{"compound": "Hg2GeO4", "space_group": "Fddd", "method": "r²SCAN with independent particles and HSE06's gap, at 589 nm", "optical birefringence at λ = 589 nm (provided ħω is below the direct bandgap)": 0.178, "refractive index at 589 nm (for photon energies below the direct gap)": 2.16}
{"compound": "YNiB2", "space_group": "Pnma", "method": "r²SCAN", "density [g/cc]": 6.01, "decomposition energy (negative if stable) [meV/atom]": 121, "cohesive energy [eV atom⁻¹]": 5.78, "electronic density of states at the Fermi level N(EF) [per eV per atom]": 0.51}
{"compound": "lead sulfocyanate", "space_group": "C2/c", "method": "r²SCAN", "ion-clamped dielectric constant": 5.14}
{"compound": "magnesium tetraboride", "space_group": "Pnma", "method": "G0W0@r²SCAN", "calculated Eg^dir (G0W0+SOC) [eV]": 1.21, "lowest direct bandgap relative to the fundamental bandgap (one-shot GW with spin-orbit interaction) [eV]": 0.42}
{"compound": "KIrS2", "space_group": "R-3m", "method": "r²SCAN+rVV10", "magnetization M [Bohr magnetons per atom]": 0.00}
{"compound": "KNbS2", "space_group": "P6_3/mmc", "method": "r²SCAN", "magnetization M [Bohr magnetons per atom]": 0.00}
{"compound": "PaVB2", "space_group": "Pnma", "method": "r²SCAN", "Fermi velocity (RMS average) [10⁵ m/s]": 1.51}
{"compound": "SnClF", "space_group": "P4/nmm", "method": "the Bethe-Salpeter equation (on r²SCAN's bands)", "lowest singlet exciton binding energy from the Bethe–Salpeter equation [eV]": 0.232}
{"compound": "ZrO(SO4)", "space_group": "P4/nmm", "method": "r²SCAN", "E_form [eV atom⁻¹]": -2.37}
{"compound": "TlOBr", "space_group": "C2/m", "method": "HSE06", "calculated lowest direct bandgap [eV]": 1.36}
{"compound": "NaMgPd2Sb2", "space_group": "P-4m2", "method": "r²SCAN", "optical transmission window width above the lowest-energy plasmon [eV]": 0.00, "hyperbolic bandwidth [eV]": 0.00, "C*": 61, "CIE L*": 80, "a* (CIE 1976 L*a*b*)": 15, "b* color value (+ yellow, − blue)": 59}
{"compound": "Ba3Au", "space_group": "Cmcm", "method": "PET-OMAD, harmonic (on a structure that the potential relaxed and DFT didn't)", "lowest Γ-point optical phonon frequency from a machine-learned potential (negative if imaginary) [cm^-1]": -10, "highest zone-centre mode wavenumber from an ML force field neglecting LO/TO splitting [cm^-1]": 84, "MLIP-predicted frequency of the softest cell-doubling mode (negative for an unstable mode) [cm^-1]": -17, "largest imaginary phonon frequency from a machine-learning potential (given as negative, 0 if none) [cm^-1]": -17, "maximum phonon frequency (machine-learning potential) [cm^-1]": 93}
{"compound": "Ca2WO5", "space_group": "C2/c", "method": "r²SCAN, of the electrons alone, at long wavelengths", "refraction index": 2.047, "birefringence Δn": 0.038}
{"compound": "KTlCl2", "space_group": "P4/mmm", "method": "r²SCAN, of the electrons alone, at long wavelengths", "birefringence Δn": 0.004, "refraction index": 1.816}
{"compound": "RbCaIrH6", "space_group": "P63mc", "method": "r²SCAN", "dh [pC/N]": 23.2, "lowest principal piezoelectric d coefficient (E ∥ polar axis) [pC/N]": -2.8, "maximum shear piezoelectric coefficient [pC/N]": 27.8, "maximum thickness-shear electromechanical coupling coefficient k² [%]": 11.2}
{"compound": "LiBeN", "space_group": "P2_1/c", "method": "r²SCAN", "density [g/cc]": 1.97, "decomposition energy (negative if stable) [meV/atom]": -84, "cohesive energy [eV atom⁻¹]": 4.39}